Calculated properties

Q: What does r2SCAN meta-GGA give for tetragonal BaAu<sub>2</sub>Sn<sub>2</sub> (space group I4/mmm) (+4.5% shear strain between [110] and [001])?
A: The lowest optical phonon at the zone centre (negative if imaginary) is 42.26 cm⁻¹.

Task: estimate the r2SCAN+rVV10 result for rhombohedral Ga<sub>2</sub>As<sub>2</sub>STe<sub>5</sub> (space group R3m).
Answer: density 6.083 g/cm³, mean distance to the nearest neighbour 2.744 Å, lattice constant a 3.940 Å, lattice constant c 58.45 Å and mean distance from the Ga site to its first shell of neighbours 2.712 Å

Q: What does MACE-MPA-0 (machine-learned potential) give for Hf3ZrMo6Cr2 (space group R3m)?
A: The transverse speed of sound in a polycrystal is 2.508 km/s and the elastic Debye temperature is 324.0 K.

Q: What does DFT (PBEsol) give for inverse Heusler Fe<sub>2</sub>CoSi (-0.75% biaxial strain in the (001) plane)?
A: The density of states within about 0.2 eV of the Fermi level is 0.416 states/eV per atom, the mean Fermi velocity is 4.016 10⁵ m/s, the spin polarisation near the Fermi level is 45.41 %, the largest spin moment on one atom is 2.618 μB, the energy relative to the unstrained cell is 1.017 meV/atom and the mean in-plane stress, positive in tension is -1.990 GPa.

Q: What does r2SCAN meta-GGA give for Rb2AuH5 (space group I4mm) (+1.2% biaxial strain in the (001) plane) (remark: without LO-TO splitting)?
A: The highest zone-center phonon frequency is 2074 cm⁻¹.

Task: estimate the r2SCAN meta-GGA result for triclinic Ca<sub>2</sub>Sn<sub>3</sub>Al (space group P1).
Answer: volume 26.8 Å³ per atom

Task: estimate the HSE06 hybrid DFT result for Cs2RbRhCl6 (space group Fm-3m) (+3% shear strain between [110] and [001]).
Answer: theoretical smallest direct gap 3.507 eV

Task: estimate the HSE06 hybrid DFT result for tetragonal ZrPd<sub>2</sub>Ag (space group I4/mmm).
Answer: volume 16.7 Å³ per atom